[WC] MgCdZn4S2Se4 [P1]: mixing enthalpy with respect to Cm MgZn2SSe2 and Cm CdZn2SSe2 = -0.346 meV atom⁻¹